Computed values

We ran HSE06 on a (10-1)-oriented double perovskite WNiCa2O6 surface (O-terminated, with O beneath, from the bulk band edges) and found that its conduction band minimum below the vacuum level is 3.22 eV.